Relaxed structures from a DFT study of interstitial F at the Si core of the basal 90° Shockley partial in SiC (P63mc)

They can include metastable forms and reference structures, such as a clean host or a free molecule. Learned potentials proposed many of the starting structures, and made any amorphous part.

The defect in the dipole's cell (C448FSi448, charge +2, net moment 1 μB), relaxed in r2SCAN:
897
Lattice="19.5527 -20.1928 -1.5565 17.7566 20.1928 1.5522 0 0 12.3107" pbc="T T T"
Si 8.973 -2.387 -0.184
C 8.889 -5.506 -0.063
C 17.589 -17.963 -0.016
Si 19.382 -17.339 -0.011
C 19.46 -15.447 -0.012
Si 15.951 -14.788 -0.013
Si 21.25 -14.822 -0.012
C 15.973 -12.902 -0.013
C 21.286 -12.919 -0.013
Si 14.21 -12.272 -0.013
Si 19.516 -12.286 -0.012
Si 24.855 -12.31 -0.02
C 14.205 -10.402 -0.014
C 19.522 -10.394 -0.011
C 24.866 -10.396 -0.013
Si 12.43 -9.79 -0.015
Si 17.743 -9.764 -0.011
Si 23.085 -9.756 -0.011
Si 28.434 -9.764 -0.016
C 12.411 -7.918 -0.02
C 17.72 -7.872 -0.009
C 23.076 -7.842 -0.007
C 28.444 -7.83 -0.01
Si 8.882 -7.354 -0.036
Si 14.169 -7.282 -0.012
Si 19.488 -7.242 -0.008
Si 24.858 -7.202 -0.007
Si 30.239 -7.213 -0.019
C 14.128 -5.406 -0.008
C 19.433 -5.349 -0.005
C 24.83 -5.282 0
C 30.267 -5.293 -0.025
Si 10.643 -4.888 -0.019
Si 5.41 -4.813 -0.022
Si 15.87 -4.749 -0.004
Si 21.195 -4.709 -0.005
Si 32.091 -4.696 -0.014
Si 26.622 -4.625 0.029
C 10.651 -3.057 -0.008
C 5.492 -2.927 -0.019
C 15.77 -2.857 0.004
C 21.077 -2.809 -0.005
C 32.176 -2.786 -0.021
Si 13.983 -2.254 0.005
Si 3.793 -2.238 0.01
Si 19.251 -2.198 -0.001
Si 24.629 -2.126 0.021
Si 30.399 -2.118 -0.032
C 13.78 -0.366 0.03
C 19.038 -0.312 0.001
C 36.016 -0.303 -0.011
C 26.571 -2.681 0.085
C 4.057 -0.346 0.07
Si 5.935 0.243 0.122
Si 11.985 0.229 0.072
Si 27.531 0.518 0.196
Si 9.403 0.204 1.202
F 26.185 0.032 1.279
C 8.072 -3.029 1.363
C 8.966 2.096 1.413
C 20.238 -17.979 1.532
C 22.123 -15.464 1.529
C 16.813 -15.429 1.525
Si 23.924 -14.85 1.521
Si 18.593 -14.804 1.526
C 13.326 -12.883 1.525
C 18.626 -12.91 1.526
C 23.955 -12.937 1.521
Si 16.861 -12.278 1.526
Si 22.181 -12.294 1.525
C 11.548 -10.414 1.523
C 16.861 -10.396 1.526
C 22.192 -10.392 1.528
C 27.54 -10.407 1.522
Si 9.772 -9.808 1.521
Si 15.085 -9.775 1.526
Si 20.409 -9.761 1.528
Si 25.761 -9.756 1.525
C 9.764 -7.946 1.51
C 15.062 -7.893 1.526
C 20.391 -7.86 1.531
C 25.763 -7.828 1.531
Si 11.528 -7.325 1.525
Si 16.822 -7.256 1.53
Si 22.165 -7.228 1.532
Si 27.551 -7.192 1.534
C 6.257 -5.458 1.515
C 11.508 -5.466 1.529
C 16.77 -5.37 1.534
C 22.116 -5.328 1.535
C 27.562 -5.264 1.544
Si 8.029 -4.878 1.457
Si 13.239 -4.787 1.53
Si 18.522 -4.727 1.535
Si 23.887 -4.682 1.536
Si 29.399 -4.672 1.531
C 2.891 -2.872 1.54
C 13.165 -2.897 1.543
C 18.408 -2.831 1.54
C 23.763 -2.779 1.541
C 29.485 -2.777 1.531
Si 6.373 -2.359 1.526
Si 11.393 -2.311 1.527
Si 16.601 -2.216 1.546
Si 21.919 -2.177 1.54
Si 33.132 -2.177 1.525
C 1.348 -0.317 1.549
C 21.659 -0.287 1.54
C 33.375 -0.28 1.498
Si 19.857 0.333 1.546
Si 35.18 0.339 1.522
Si 30.051 0.4 1.531
Si 24.658 0.561 1.51
C 3.357 2.195 1.55
C 19.709 2.223 1.546
Si 5.186 2.797 1.544
Si 10.749 2.758 1.516
Si 16.144 2.824 1.549
Si 21.443 2.875 1.545
Si 31.889 2.906 1.54
C 5.251 4.699 1.535
C 10.687 4.661 1.531
C 16.064 4.713 1.544
C 21.389 4.752 1.547
C 31.931 4.785 1.539
Si 7.058 5.308 1.508
Si 12.466 5.317 1.54
Si 17.83 5.358 1.545
Si 23.135 5.411 1.549
Si 28.424 5.451 1.544
C 7.078 7.231 1.527
C 12.443 7.228 1.541
C 17.797 7.251 1.544
C 23.116 7.281 1.545
C 28.422 7.311 1.539
Si 10.654 7.854 1.538
Si 16.01 7.871 1.544
Si 21.337 7.891 1.544
Si 26.65 7.915 1.544
C 10.659 9.774 1.541
C 16.007 9.765 1.544
C 21.328 9.764 1.542
C 26.643 9.771 1.536
Si 14.23 10.402 1.543
Si 19.557 10.397 1.543
Si 24.867 10.382 1.539
C 24.866 12.247 1.534
C 14.253 12.309 1.545
C 19.573 12.286 1.544
Si 16.043 12.929 1.545
Si 21.348 12.899 1.541
C 16.099 14.824 1.547
C 21.391 14.779 1.542
Si 17.897 15.449 1.548
Si 16.264 17.994 1.549
Si 27.712 -2.112 1.59
C 11.152 -0.422 1.593
C 16.385 -0.33 1.564
Si 3.157 0.303 1.566
Si 14.56 0.286 1.586
C 14.377 2.178 1.552
C 30.116 2.292 1.552
C 24.889 2.358 1.552
Si 26.665 2.953 1.601
C 26.658 4.809 1.56
C 18.009 17.346 1.553
C 28.333 -0.245 1.681
C 6.746 -0.523 1.758
C 8.277 -0.528 2.472
Si 8.807 -2.358 2.906
Si 8.882 -7.341 3.044
C 8.878 -5.482 3.019
Si 10.617 -4.832 3.049
C 30.869 -0.252 3.036
Si 7.942 2.719 2.972
C 7.954 4.643 3.026
C 17.584 -17.963 3.065
Si 19.378 -17.338 3.069
C 19.457 -15.446 3.066
Si 15.958 -14.777 3.064
Si 21.247 -14.821 3.065
C 15.979 -12.896 3.065
C 21.284 -12.918 3.064
Si 14.212 -12.274 3.065
Si 19.514 -12.286 3.066
Si 24.857 -12.312 3.058
C 14.207 -10.404 3.065
C 19.521 -10.394 3.067
C 24.868 -10.397 3.064
Si 12.432 -9.795 3.062
Si 17.742 -9.765 3.067
Si 23.085 -9.757 3.066
Si 28.434 -9.762 3.064
C 12.417 -7.928 3.058
C 17.719 -7.873 3.069
C 23.077 -7.842 3.069
C 28.444 -7.829 3.073
Si 14.171 -7.284 3.063
Si 19.487 -7.242 3.07
Si 24.859 -7.202 3.069
Si 30.239 -7.212 3.076
C 14.131 -5.407 3.065
C 19.432 -5.35 3.074
C 24.832 -5.282 3.071
C 30.269 -5.293 3.085
Si 5.411 -4.819 3.064
Si 15.87 -4.747 3.073
Si 21.194 -4.711 3.075
Si 32.098 -4.703 3.073
Si 26.623 -4.622 3.068
C 5.497 -2.942 3.072
C 10.574 -2.938 3.057
C 15.766 -2.853 3.082
C 21.075 -2.812 3.081
C 32.196 -2.805 3.078
C 26.573 -2.669 3.058
Si 3.788 -2.248 3.08
Si 13.973 -2.248 3.088
Si 19.251 -2.2 3.082
Si 24.653 -2.133 3.055
Si 30.436 -2.12 3.07
C 13.694 -0.366 3.143
C 3.974 -0.35 3.109
C 19.036 -0.313 3.087
C 36.009 -0.301 3.074
C 24.262 -0.249 3.073
Si 5.768 0.24 3.146
Si 0.514 0.322 3.092
Si 17.231 0.313 3.094
Si 22.444 0.359 3.105
Si 32.607 0.365 3.061
C 6.07 2.132 3.067
C 11.659 2.12 3.087
C 17.062 2.205 3.087
C 22.333 2.25 3.092
C 32.727 2.258 3.075
C 27.542 2.358 3.132
Si 2.495 2.832 3.092
Si 13.447 2.784 3.092
Si 18.81 2.848 3.086
Si 24.047 2.945 3.113
Si 34.504 2.876 3.075
Si 29.297 3.001 3.082
C 13.374 4.682 3.082
C 18.736 4.732 3.084
C 24.023 4.8 3.098
C 29.303 4.846 3.076
Si 9.758 5.279 3.065
Si 15.152 5.337 3.084
Si 20.491 5.379 3.085
Si 25.78 5.438 3.097
Si 31.078 5.441 3.077
C 9.758 7.21 3.075
C 15.121 7.24 3.083
C 20.461 7.263 3.083
C 25.77 7.3 3.084
Si 7.979 7.862 3.069
Si 13.331 7.861 3.082
Si 18.679 7.881 3.083
Si 23.992 7.903 3.083
Si 29.311 7.919 3.078
C 13.332 9.768 3.083
C 18.672 9.766 3.082
C 23.984 9.766 3.079
Si 11.554 10.417 3.081
Si 16.898 10.4 3.082
Si 22.21 10.391 3.08
C 11.571 12.343 3.084
C 16.92 12.298 3.084
C 22.218 12.268 3.079
Si 13.37 12.948 3.083
Si 18.701 12.918 3.083
Si 23.99 12.868 3.073
C 18.756 14.807 3.086
C 13.416 14.85 3.084
Si 20.542 15.427 3.084
Si 15.229 15.465 3.086
C 15.336 17.365 3.087
Si 18.917 17.979 3.093
Si 11.814 0.22 3.189
Si 27.926 0.558 3.399
Si 8.339 0.213 4.293
C 8.058 -3.008 4.496
Si 30.006 0.542 4.474
C 8.795 2.082 4.503
C 20.236 -17.977 4.606
C 22.122 -15.463 4.603
C 16.808 -15.433 4.603
Si 18.591 -14.807 4.605
Si 23.923 -14.849 4.596
C 13.324 -12.889 4.604
C 18.625 -12.911 4.605
C 23.955 -12.936 4.597
Si 16.86 -12.278 4.605
Si 22.181 -12.295 4.602
C 11.549 -10.413 4.601
C 16.86 -10.396 4.606
C 22.192 -10.392 4.605
C 27.539 -10.408 4.599
Si 9.773 -9.809 4.596
Si 15.085 -9.773 4.604
Si 20.41 -9.761 4.606
Si 25.761 -9.756 4.603
C 9.765 -7.948 4.583
C 15.061 -7.891 4.604
C 20.392 -7.859 4.608
C 25.761 -7.827 4.608
Si 11.527 -7.323 4.588
Si 16.822 -7.256 4.607
Si 22.168 -7.226 4.609
Si 27.545 -7.183 4.61
C 6.258 -5.464 4.596
C 11.506 -5.46 4.582
C 16.769 -5.371 4.611
C 22.123 -5.324 4.613
C 27.535 -5.239 4.619
Si 8.021 -4.869 4.556
Si 13.245 -4.799 4.604
Si 18.521 -4.728 4.614
Si 23.9 -4.678 4.614
Si 29.343 -4.612 4.605
C 2.894 -2.866 4.621
C 13.179 -2.919 4.615
C 18.405 -2.834 4.62
C 23.805 -2.769 4.615
C 29.339 -2.625 4.598
Si 11.412 -2.365 4.627
Si 6.378 -2.299 4.608
Si 16.602 -2.218 4.622
Si 21.934 -2.184 4.62
Si 33.141 -2.177 4.609
C 1.364 -0.317 4.64
C 16.396 -0.331 4.63
C 21.659 -0.301 4.632
C 33.381 -0.283 4.614
Si 14.584 0.287 4.644
Si 19.856 0.331 4.63
Si 35.179 0.339 4.62
Si 25.093 0.401 4.593
C 3.371 2.189 4.634
C 14.392 2.181 4.626
C 19.71 2.221 4.627
C 24.958 2.289 4.624
C 30.151 2.39 4.614
Si 10.68 2.685 4.6
Si 5.206 2.783 4.627
Si 16.151 2.827 4.625
Si 21.444 2.876 4.629
Si 31.908 2.943 4.612
Si 26.672 2.977 4.65
C 10.653 4.621 4.611
C 5.258 4.688 4.615
C 16.068 4.715 4.622
C 21.388 4.753 4.626
C 26.665 4.827 4.637
C 31.945 4.81 4.614
Si 7.065 5.295 4.588
Si 12.449 5.297 4.617
Si 17.832 5.36 4.623
Si 23.133 5.42 4.629
Si 28.43 5.451 4.622
C 7.081 7.224 4.604
C 12.435 7.217 4.618
C 17.798 7.253 4.622
C 23.115 7.287 4.624
C 28.426 7.312 4.619
Si 10.652 7.854 4.615
Si 16.011 7.872 4.621
Si 21.336 7.893 4.622
Si 26.652 7.913 4.621
C 10.658 9.774 4.619
C 16.007 9.766 4.621
C 21.328 9.766 4.62
C 26.643 9.769 4.613
Si 14.23 10.404 4.621
Si 19.556 10.398 4.621
Si 24.868 10.384 4.616
C 14.253 12.312 4.623
C 19.572 12.286 4.622
C 24.867 12.252 4.611
Si 16.043 12.93 4.623
Si 21.347 12.898 4.619
C 16.099 14.825 4.625
C 21.39 14.778 4.621
Si 17.897 15.45 4.626
C 18.009 17.349 4.632
Si 16.262 17.994 4.629
Si 27.386 -2.079 4.654
C 6.594 -0.403 4.687
C 26.878 -0.235 4.724
Si 3.186 0.298 4.666
C 11.021 -0.535 4.837
C 9.48 -0.555 5.513
Si 8.973 -2.387 5.971
C 17.584 -17.964 6.139
Si 19.379 -17.34 6.145
C 19.458 -15.448 6.144
Si 15.947 -14.791 6.141
Si 21.249 -14.822 6.143
C 15.972 -12.904 6.142
C 21.285 -12.919 6.142
Si 14.209 -12.271 6.141
Si 19.515 -12.287 6.143
Si 24.855 -12.31 6.136
C 14.204 -10.402 6.142
C 19.521 -10.394 6.144
C 24.866 -10.396 6.141
Si 12.429 -9.79 6.14
Si 17.743 -9.765 6.144
Si 23.084 -9.757 6.144
Si 28.434 -9.763 6.139
C 12.41 -7.918 6.136
C 17.719 -7.873 6.146
C 23.076 -7.844 6.148
C 28.442 -7.829 6.145
Si 8.882 -7.354 6.119
Si 14.169 -7.283 6.143
Si 19.487 -7.243 6.148
Si 24.857 -7.205 6.149
Si 30.236 -7.208 6.138
C 8.889 -5.506 6.092
C 14.127 -5.407 6.148
C 30.261 -5.283 6.134
Si 10.643 -4.888 6.136
Si 5.41 -4.813 6.133
Si 32.086 -4.691 6.142
C 10.651 -3.057 6.147
C 5.492 -2.927 6.136
C 32.164 -2.781 6.136
Si 30.38 -2.113 6.123
C 24.281 -0.26 6.132
C 30.643 -0.217 6.08
Si 32.517 0.376 6.124
C 11.685 2.121 6.143
Si 7.953 2.723 6.091
Si 24.066 2.937 6.15
C 7.958 4.646 6.126
Si 9.758 5.283 6.145
Si 7.978 7.862 6.146
C 19.433 -5.352 6.151
C 24.829 -5.287 6.155
Si 15.87 -4.749 6.151
Si 21.195 -4.713 6.153
Si 26.619 -4.631 6.18
C 15.769 -2.858 6.16
C 21.078 -2.816 6.157
C 26.564 -2.687 6.232
Si 13.982 -2.254 6.161
Si 3.794 -2.238 6.165
Si 19.252 -2.202 6.159
Si 24.653 -2.139 6.176
C 13.778 -0.367 6.185
C 4.058 -0.346 6.226
C 19.035 -0.315 6.17
C 36.02 -0.304 6.152
Si 11.984 0.229 6.227
Si 0.51 0.324 6.168
Si 17.22 0.312 6.176
Si 22.482 0.364 6.156
C 6.101 2.141 6.183
C 17.06 2.205 6.168
C 22.349 2.249 6.16
C 32.704 2.259 6.152
C 27.52 2.355 6.204
Si 2.492 2.835 6.166
Si 13.458 2.796 6.155
Si 18.811 2.846 6.167
Si 34.494 2.872 6.155
Si 29.287 2.962 6.162
C 13.379 4.689 6.157
C 18.736 4.731 6.163
C 24.031 4.796 6.16
C 29.296 4.822 6.161
Si 15.154 5.341 6.159
Si 20.491 5.378 6.164
Si 25.784 5.443 6.172
Si 31.071 5.431 6.154
C 9.759 7.212 6.152
C 15.122 7.241 6.159
C 20.461 7.263 6.162
C 25.77 7.304 6.162
Si 13.332 7.86 6.156
Si 18.679 7.881 6.161
Si 23.993 7.905 6.161
Si 29.313 7.922 6.156
C 13.334 9.766 6.158
C 18.672 9.766 6.16
C 23.984 9.767 6.156
Si 11.556 10.413 6.159
Si 16.898 10.4 6.16
Si 22.211 10.391 6.158
C 11.576 12.333 6.164
C 16.92 12.298 6.162
C 22.218 12.268 6.157
Si 13.372 12.946 6.164
Si 18.702 12.919 6.161
Si 23.991 12.865 6.152
C 13.422 14.848 6.168
C 18.756 14.809 6.163
Si 20.542 15.43 6.163
Si 15.232 15.464 6.166
C 15.342 17.363 6.169
Si 18.919 17.98 6.174
Si 5.935 0.243 6.278
Si 27.235 0.554 6.415
Si 9.403 0.204 7.357
C 8.072 -3.029 7.518
Si 8.03 -4.878 7.612
Si 25.024 0.536 7.621
C 8.966 2.095 7.569
C 20.237 -17.979 7.686
C 22.123 -15.465 7.683
C 16.809 -15.431 7.68
Si 23.923 -14.85 7.677
Si 18.591 -14.806 7.681
C 13.327 -12.882 7.681
C 18.625 -12.911 7.681
C 23.955 -12.937 7.676
Si 16.86 -12.279 7.681
Si 22.181 -12.295 7.68
C 11.549 -10.412 7.68
C 16.86 -10.397 7.682
C 22.192 -10.393 7.683
C 27.54 -10.407 7.678
Si 9.772 -9.808 7.677
Si 15.085 -9.775 7.681
Si 20.409 -9.762 7.684
Si 25.761 -9.757 7.681
C 9.764 -7.946 7.666
C 15.061 -7.894 7.681
C 20.391 -7.861 7.686
C 25.762 -7.831 7.686
Si 11.528 -7.325 7.681
Si 16.822 -7.257 7.685
Si 22.166 -7.23 7.687
Si 27.549 -7.194 7.689
C 6.257 -5.458 7.67
C 11.507 -5.466 7.685
C 16.769 -5.372 7.689
C 22.117 -5.331 7.691
C 27.556 -5.267 7.699
Si 13.238 -4.788 7.686
Si 18.52 -4.73 7.691
Si 23.889 -4.685 7.693
Si 29.384 -4.659 7.686
C 2.892 -2.872 7.696
C 13.164 -2.897 7.699
C 18.404 -2.836 7.696
C 23.776 -2.781 7.698
C 29.445 -2.75 7.685
Si 6.374 -2.359 7.681
Si 11.392 -2.311 7.682
Si 16.599 -2.218 7.701
Si 21.931 -2.184 7.696
Si 33.123 -2.175 7.68
Si 27.644 -2.117 7.746
C 11.151 -0.422 7.749
C 1.351 -0.317 7.705
C 16.377 -0.332 7.719
C 21.693 -0.295 7.697
C 33.361 -0.281 7.656
Si 3.159 0.303 7.722
Si 14.556 0.285 7.742
Si 19.876 0.33 7.703
Si 35.173 0.338 7.679
Si 29.934 0.419 7.659
C 3.357 2.195 7.705
C 14.375 2.178 7.708
C 19.722 2.221 7.702
C 30.084 2.296 7.704
C 24.929 2.369 7.71
Si 5.186 2.797 7.699
Si 10.749 2.758 7.671
Si 16.142 2.824 7.704
Si 21.459 2.873 7.701
Si 31.871 2.903 7.693
Si 26.679 2.994 7.749
C 5.251 4.699 7.69
C 10.686 4.661 7.687
C 16.063 4.714 7.7
C 21.394 4.751 7.702
C 26.669 4.838 7.72
C 31.923 4.782 7.694
Si 7.058 5.308 7.664
Si 12.466 5.317 7.696
Si 17.829 5.359 7.7
Si 23.142 5.407 7.705
Si 28.431 5.463 7.698
C 7.078 7.231 7.682
C 12.443 7.228 7.696
C 17.796 7.252 7.699
C 23.119 7.28 7.7
C 28.426 7.32 7.694
Si 10.654 7.854 7.693
Si 16.009 7.872 7.699
Si 21.339 7.89 7.699
Si 26.652 7.917 7.699
C 10.658 9.774 7.697
C 16.007 9.766 7.699
C 21.329 9.764 7.697
C 26.643 9.773 7.691
Si 14.229 10.402 7.699
Si 19.557 10.397 7.698
Si 24.867 10.383 7.694
C 24.866 12.248 7.689
C 14.253 12.31 7.702
C 19.573 12.286 7.699
Si 16.043 12.929 7.701
Si 21.348 12.899 7.697
C 16.099 14.824 7.704
C 21.391 14.779 7.698
Si 17.897 15.449 7.704
C 18.009 17.346 7.71
Si 16.265 17.994 7.707
C 6.746 -0.523 7.913
C 28.091 -0.238 7.851
C 8.277 -0.528 8.627
Si 8.807 -2.358 9.061
Si 7.942 2.719 9.127
C 17.582 -17.963 9.216
Si 19.377 -17.338 9.221
C 19.457 -15.446 9.22
Si 15.958 -14.777 9.22
Si 21.247 -14.821 9.22
C 15.979 -12.896 9.221
C 21.284 -12.919 9.219
Si 14.212 -12.274 9.222
Si 19.514 -12.286 9.221
Si 24.857 -12.312 9.213
C 14.207 -10.404 9.221
C 19.521 -10.394 9.222
C 24.867 -10.398 9.22
Si 12.432 -9.795 9.219
Si 17.742 -9.766 9.222
Si 23.085 -9.758 9.222
Si 28.434 -9.763 9.219
C 12.417 -7.929 9.214
C 17.718 -7.874 9.224
C 23.076 -7.844 9.225
C 28.443 -7.829 9.228
Si 8.882 -7.341 9.2
Si 14.171 -7.284 9.219
Si 19.487 -7.244 9.225
Si 24.857 -7.206 9.226
Si 30.237 -7.209 9.229
C 8.878 -5.482 9.175
C 14.13 -5.408 9.221
C 19.432 -5.353 9.229
C 24.83 -5.289 9.228
C 30.263 -5.285 9.236
Si 5.411 -4.819 9.22
Si 10.617 -4.832 9.205
Si 15.869 -4.748 9.228
Si 21.194 -4.714 9.229
Si 32.092 -4.699 9.228
Si 26.62 -4.635 9.229
C 5.498 -2.942 9.228
C 10.574 -2.938 9.212
C 15.765 -2.854 9.237
C 21.074 -2.819 9.23
C 32.18 -2.797 9.231
C 26.567 -2.693 9.227
Si 3.789 -2.248 9.235
Si 13.972 -2.248 9.243
Si 19.251 -2.203 9.233
Si 24.678 -2.137 9.21
Si 30.411 -2.121 9.22
C 19.031 -0.317 9.229
C 36.009 -0.302 9.226
C 24.409 -0.244 9.192
C 30.795 -0.247 9.155
Si 0.515 0.322 9.246
Si 17.229 0.312 9.242
Si 22.524 0.366 9.219
Si 32.568 0.368 9.198
C 6.07 2.131 9.222
C 11.658 2.12 9.243
C 17.063 2.205 9.239
C 22.354 2.248 9.242
C 32.713 2.257 9.226
Si 2.494 2.832 9.247
Si 13.445 2.784 9.247
Si 18.812 2.848 9.236
Si 34.496 2.875 9.228
Si 29.29 3.009 9.243
C 7.955 4.643 9.182
C 13.374 4.682 9.237
C 18.736 4.732 9.237
C 29.303 4.852 9.233
Si 9.758 5.279 9.221
Si 15.151 5.337 9.239
Si 20.491 5.38 9.238
Si 31.078 5.442 9.234
C 9.758 7.209 9.23
C 15.12 7.24 9.238
C 20.461 7.263 9.237
C 25.771 7.305 9.242
Si 7.979 7.862 9.225
Si 13.331 7.861 9.237
Si 18.679 7.881 9.237
Si 23.993 7.905 9.238
Si 29.313 7.921 9.235
C 13.332 9.769 9.238
C 18.672 9.766 9.237
C 23.984 9.767 9.234
Si 11.553 10.418 9.236
Si 16.898 10.4 9.238
Si 22.211 10.391 9.236
C 11.569 12.346 9.239
C 16.92 12.298 9.239
C 22.218 12.269 9.235
Si 13.369 12.95 9.238
Si 18.702 12.918 9.239
Si 23.991 12.868 9.228
C 18.756 14.807 9.241
C 13.413 14.854 9.239
Si 20.543 15.427 9.239
Si 15.227 15.466 9.241
C 15.33 17.367 9.242
Si 18.918 17.979 9.249
C 3.976 -0.35 9.265
C 13.691 -0.366 9.298
Si 5.769 0.24 9.301
Si 11.813 0.22 9.344
C 27.536 2.373 9.294
Si 24.067 2.935 9.263
C 24.032 4.796 9.252
Si 25.784 5.445 9.256
Si 27.872 0.57 9.579
Si 8.339 0.213 10.449
Si 29.997 0.546 10.632
C 9.765 -7.948 10.738
Si 11.527 -7.323 10.744
C 11.506 -5.46 10.738
Si 8.021 -4.869 10.711
C 8.058 -3.008 10.651
C 21.657 -0.299 10.729
C 33.369 -0.282 10.746
C 8.795 2.082 10.659
Si 7.065 5.294 10.743
C 20.236 -17.977 10.76
C 22.122 -15.463 10.758
C 16.811 -15.431 10.759
Si 18.592 -14.806 10.761
Si 23.923 -14.849 10.752
C 13.323 -12.889 10.76
C 18.626 -12.911 10.76
C 23.955 -12.936 10.752
Si 16.861 -12.278 10.761
Si 22.181 -12.295 10.758
C 11.549 -10.414 10.758
C 16.86 -10.396 10.761
C 22.192 -10.392 10.761
C 27.539 -10.408 10.755
Si 9.773 -9.809 10.752
Si 15.085 -9.773 10.759
Si 20.41 -9.761 10.761
Si 25.761 -9.756 10.759
C 15.061 -7.891 10.759
C 20.392 -7.858 10.764
C 25.761 -7.828 10.764
Si 16.822 -7.256 10.763
Si 22.168 -7.226 10.765
Si 27.546 -7.185 10.768
C 6.258 -5.464 10.752
C 16.769 -5.371 10.767
C 22.123 -5.323 10.768
C 27.536 -5.244 10.779
Si 13.245 -4.799 10.76
Si 18.52 -4.728 10.768
Si 23.9 -4.676 10.767
Si 29.344 -4.616 10.764
C 2.894 -2.866 10.775
C 13.179 -2.919 10.771
C 18.405 -2.834 10.772
C 23.804 -2.764 10.763
C 29.34 -2.628 10.76
Si 11.412 -2.365 10.782
Si 6.378 -2.299 10.764
Si 16.602 -2.218 10.775
Si 21.933 -2.182 10.762
Si 33.138 -2.177 10.759
Si 27.39 -2.096 10.816
C 6.594 -0.403 10.843
C 1.364 -0.317 10.794
C 16.396 -0.331 10.782
Si 3.186 0.298 10.821
Si 14.584 0.288 10.798
Si 19.856 0.33 10.756
Si 35.174 0.34 10.763
Si 25.099 0.408 10.79
C 3.371 2.189 10.789
C 14.392 2.181 10.78
C 19.71 2.221 10.773
C 24.959 2.293 10.795
C 30.151 2.392 10.769
Si 10.68 2.685 10.755
Si 5.206 2.783 10.782
Si 16.151 2.827 10.778
Si 21.443 2.875 10.773
Si 31.909 2.943 10.768
Si 26.671 2.978 10.814
C 10.653 4.621 10.766
C 5.258 4.688 10.77
C 16.068 4.715 10.776
C 21.388 4.753 10.776
C 26.666 4.827 10.799
C 31.945 4.81 10.771
Si 12.449 5.297 10.773
Si 17.832 5.36 10.776
Si 23.133 5.42 10.779
Si 28.431 5.452 10.781
C 7.081 7.223 10.76
C 12.435 7.217 10.774
C 17.798 7.253 10.776
C 23.114 7.287 10.777
C 28.426 7.313 10.776
Si 10.652 7.854 10.77
Si 16.011 7.872 10.776
Si 21.336 7.893 10.776
Si 26.652 7.914 10.779
C 10.658 9.774 10.773
C 16.007 9.766 10.776
C 21.328 9.766 10.775
C 26.643 9.77 10.77
Si 14.23 10.404 10.776
Si 19.556 10.398 10.776
Si 24.868 10.385 10.771
C 14.253 12.313 10.777
C 19.572 12.286 10.777
C 24.867 12.252 10.766
Si 16.043 12.93 10.777
Si 21.347 12.898 10.775
C 16.098 14.825 10.779
C 21.39 14.777 10.776
Si 17.897 15.45 10.78
C 18.008 17.349 10.786
Si 16.261 17.994 10.782
C 26.892 -0.239 10.93
C 11.021 -0.535 10.992
C 9.481 -0.555 11.669
C 30.691 -0.22 12.221
Si 7.953 2.723 12.246
C 24.168 -0.247 12.264
Si 0.508 0.324 12.32
Si 17.222 0.313 12.324
Si 22.412 0.358 12.267
Si 32.539 0.377 12.268
C 6.101 2.141 12.338
C 11.686 2.121 12.298
C 17.059 2.205 12.32
C 22.328 2.251 12.309
C 32.714 2.26 12.304
Si 2.491 2.835 12.321
Si 13.459 2.796 12.31
Si 18.809 2.846 12.316
Si 24.044 2.948 12.301
Si 34.499 2.873 12.309
Si 29.303 2.962 12.329
C 7.958 4.646 12.281
C 13.379 4.689 12.312
C 18.735 4.73 12.316
C 24.022 4.802 12.314
C 29.297 4.819 12.32
Si 9.758 5.283 12.3
Si 15.155 5.34 12.313
Si 20.49 5.378 12.316
Si 25.778 5.439 12.33
Si 31.074 5.431 12.313
C 9.759 7.212 12.308
C 15.123 7.241 12.314
C 20.461 7.263 12.316
C 25.769 7.301 12.319
Si 7.979 7.862 12.302
Si 13.332 7.86 12.312
Si 18.679 7.881 12.316
Si 23.992 7.904 12.316
Si 29.311 7.92 12.313
C 13.334 9.766 12.313
C 18.672 9.765 12.315
C 23.984 9.766 12.311
Si 11.556 10.412 12.313
Si 16.898 10.4 12.315
Si 22.21 10.39 12.313
C 11.576 12.332 12.316
C 16.92 12.298 12.316
C 22.218 12.268 12.313
Si 13.372 12.946 12.317
Si 18.701 12.919 12.316
Si 23.991 12.865 12.307
C 13.421 14.848 12.319
C 18.756 14.809 12.318
Si 20.542 15.43 12.318
Si 15.231 15.464 12.319
C 15.34 17.365 12.321
Si 18.919 17.98 12.328
C 27.53 2.329 12.365
